Computed values

amorphous InGaZnO4, Zn atom (bonded to 4 O; 2.86 Å from the defect) at interstitial H (charge -1; as a hydroxyl; nearest metals Zn at 2.4 Å, Ga at 2.5 Å, Ga at 2.7 Å, Zn at 2.9 Å and Zn at 2.9 Å); LAK on r2SCAN geometries (remark: such values missed their lab check; a learned potential made the glass; it may ionize in a larger cell; metals trap two of the electrons, and in HSE06 such forms are almost never as stable as charge +1); ⁶⁷Zn NMR quadrupolar coupling parameter C_Q -19.3 MHz